DFT results

Crystal	Case	Theory	Remark	Mean energy of the minority-spin V d level in the valence band (above the valence band edge) [eV]	Bottom of the minority-spin V d level in the valence band (above the valence band edge) [eV]	Top of the minority-spin V d level in the valence band (above the valence band edge) [eV]	Filling of the minority-spin V d level in the valence band [%]	Share on V of the minority-spin V d level in the valence band [%]
SiGe (F-43m) at 6.25% V occupancy of the Ge site (1.5×10²¹ V atoms per cm³)	periodically doped ordered alloy, neutral impurities, r2SCAN cell parameters from before doping, excluding SOC	LAK on r2SCAN geometries	not checked against measurements	-0.41	-0.82	-0.08	85	27